CuI (space group F-43m), in shear on (111) along [-1-12], other stresses relaxed; r2SCAN (remark: on a coarse k-mesh that may miss the band edges); E_g at σ_max(r2SCAN): 1.43 eV
rhombohedral GeTe (germanium monotelluride) (space group R3m), polar rhombohedral structure, in biaxial tension in (0001), equal strains in the plane, free along its normal; HSE06 on r²SCAN geometries (remark: past the first instability in r2SCAN; on a coarse k-mesh that may miss the band edges); E_g at σ_max(r2SCAN): 0.79 eV
hexagonal AlN (aluminum nitride) (space group P63mc), (10-10) cleavage through a layer of substitutional Sn on Al sites, wurtzite phase, Sn areal density 1.62 nm⁻², i.e. 1 per 4 in-plane primitive cells, no net charge, cleavage between atomic layers separated by 1.79 Å, mixed Al/N termination on each side; r2SCAN (remark: on a k-mesh that may miss the band edges); calculated E_g in the large-separation limit of rigid cleavage: 0.83 eV
tetragonal TiO2 (titania) (space group I41/amd), (110) cleavage, anatase structure, cut between atomic planes 1.34 Å apart, with Ti and O outermost on both sides; r2SCAN (remark: on a k-mesh that may miss the band edges); calculated E_g with the two halves rigidly pulled apart by 0.15 Å: 2.48 eV; calculated E_g with the two halves rigidly pulled apart by 0.3 Å: 2.33 eV; calculated E_g with the two halves rigidly pulled apart by 0.45 Å: 2.21 eV; calculated E_g with the two halves rigidly pulled apart by 0.53 Å: 2.15 eV; calculated E_g with the two halves rigidly pulled apart by 0.6 Å: 2.11 eV; calculated E_g with the two halves rigidly pulled apart by 0.8 Å: 2.02 eV
tetragonal SiO2 (silicon dioxide) (space group P41212), α-cristobalite structure, tension along [100] under uniaxial stress; r2SCAN (remark: on a k-mesh that may miss the band edges); calculated E_g at 42.5% strain in tension: 2.51 eV
Si (space group Fd-3m), ordered alloy with N on 1 of 16 Si sites, neutral Si15N cell of symmetry R3m, in tension along [111], other stresses relaxed; r2SCAN (remark: run without spin, though a magnetic state lies lower at the highest stress; the cell distorts with no load, and only one orientation of that was followed; on a coarse k-mesh that may miss the band edges); HOMO–LUMO gap at the maximum r2SCAN stress (zero if the dopant introduces carriers): 0.00 eV
orthorhombic HfO2 (hafnia) (space group Pca21), polar o-phase (b < c < a setting), (001)[010] shear, remaining stresses relaxed; HSE06 on r²SCAN geometries (remark: on a coarse k-mesh that may miss the band edges); E_g at σ_max(r2SCAN): 5.76 eV
cubic SrF2 (strontium fluoride) (space group Fm-3m), C1 (fluorite) structure, fully relaxed tensile deformation in the [100] direction; r2SCAN (remark: past the first instability in r2SCAN; on a coarse k-mesh that may miss the band edges); E_g at σ_max(r2SCAN): 2.82 eV